Simulation summary

sapphire (Al2O3), point defect Sn_Al, q = 0, S = 1/2, approximately C3 symmetry by HSE06 (remark: this charge is never the stable one) → summed spin population Σρ(Al) 0.01 electrons, summed spin population Σρ(O) 0.59 electrons, summed spin population Σρ(Sn) 0.40 electrons